## NiSr$_{2}$P (Amm2)
DFT-PBEsol results
formation energy per atom: -0.62 eV per atom